Au4Al3 (I4/mmm) by SCAN+rVV10 -> calculated band gap 0.00 eV
Mo3Nb2Ti (P4/mmm), Cr_Nb center, 1 in 8 by PET-OMat-S (machine-learned potential) -> substitution energy 0.56 eV
Mn5Si3-type Zr5Si3, Ru_Zr center (8-fold site), 10% Ru by OFR2 -> density of states within about 0.4 eV of the Fermi level 0.576 states/eV per atom
Sc4CSeS2 (Cmmm) by HISS -> transverse speed of sound in a polycrystal 4.545 km/s, elastic Debye temperature 582.7 K